DFT results

r²SCAN predicts that MgZr₂In in I4/mmm, no. 139 has a zirconium 4d density of states at the Fermi energy per eV per zirconium atom of 1.14, an indium 5s density of states at the Fermi energy per eV per indium atom of 0.010 and an indium 5p density of states at the Fermi energy per eV per indium atom of 0.36.